Computed values

orthorhombic BaInZn in Pnma, orthorhombic was studied in r2SCAN+rVV10, where its K_0 equals 32 GPa.
Within r2SCAN+U, orthorhombic FeNaO₆Se₂ in Pna2₁, orthorhombic is found to have a K_0 of 47 GPa.
orthorhombic CdGaSbTe in Pmn2₁, orthorhombic was studied in r2SCAN+rVV10, where its K_0 equals 48 GPa.
Within r2SCAN, tetragonal Be₂Mo₂Ta in P4/mbm, tetragonal is found to have a K_0 of 224 GPa.
Within r2SCAN, tetragonal CuHg₂InS₄ in I4̄2m, tetragonal is found to have a K_0 of 65 GPa.
rhombohedral Ba₃NiO₄ in R3̄c, rhombohedral was studied in r2SCAN, where its K_0 equals 79 GPa.
hexagonal Te₂ZnZr₆ in P6̄2m, hexagonal was studied in r2SCAN, where its K_0 equals 115 GPa.
Within r2SCAN, cubic AgCr₂Te₄ in Fd3̄m, cubic is found to have a K_0 of 55 GPa.
Within r2SCAN+rVV10, orthorhombic AsNbNi in Pnma, orthorhombic is found to have a K_0 of 208 GPa.
Within r2SCAN, orthorhombic N₄Sr₃W in Pmn2₁, orthorhombic is found to have a K_0 of 77 GPa.
hexagonal CCdV₂ in P6₃/mmc, hexagonal was studied in r2SCAN, where its K_0 equals 135 GPa.
In5P3S3 in Pmm2 was studied in r2SCAN+rVV10, where its K_0 equals 43 GPa.
Within r2SCAN, Pd4Ag in R-3m is found to have a K_0 of 165 GPa.
K3Tl3SnO8 in R-3m was studied in r2SCAN, where its K_0 equals 78 GPa.
orthorhombic B₃TaV in Cmcm, orthorhombic was studied in r2SCAN, where its K_0 equals 304 GPa.
Within r2SCAN+U, iseite (Mn₂Mo₃O₈) is found to have a K_0 of 173 GPa.
orthorhombic Ge₂Y in Cmmm, orthorhombic was studied in PBEsol, where its K_0 equals 79 GPa.
Within r2SCAN, VCo2B4 in Immm is found to have a K_0 of 311 GPa.
HoOs2 in P63/mmc was studied in r2SCAN, where its K_0 equals 231 GPa.
Within r2SCAN+rVV10, AuSO4 in Pbca is found to have a K_0 of 25 GPa.
Within r2SCAN+rVV10, orthorhombic Ca₂Cu in Pnma, orthorhombic is found to have a K_0 of 26 GPa.
Within r2SCAN, orthorhombic Mg₃Ni₂Si₂ in Immm, orthorhombic is found to have a K_0 of 73 GPa.
monoclinic As₂CaCuO₇ in P2₁/c, monoclinic was studied in r2SCAN, where its K_0 equals 57 GPa.
Within r2SCAN+U, Cd2FeSbO6 in R3 is found to have a K_0 of 157 GPa.